Simulation summary

According to r2SCAN+rVV10, rhombohedral In$_4$Bi$_3$ (space group R-3, no. 148) has an elastic tensor component C$_{15}$ of 0.6 GPa.
According to r2SCAN+rVV10, monoclinic vanadium pentoxide (space group P2$_1$/c, no. 14) has an elastic tensor component C$_{44}$ of 32.1 GPa, an elastic tensor component C$_{55}$ of 32.6 GPa, an elastic tensor component C$_{66}$ of 45.2 GPa, an elastic tensor component C$_{15}$ of -5.6 GPa, an elastic tensor component C$_{25}$ of 1.7 GPa and an elastic tensor component C$_{35}$ of 13.8 GPa.